CuPdSr (Pnma) | r²SCAN | volume per atom 21.1 Å^3/atom
RhMn₂Ti₃ (P3̄m1) | r²SCAN | volume per atom 13.7 Å^3/atom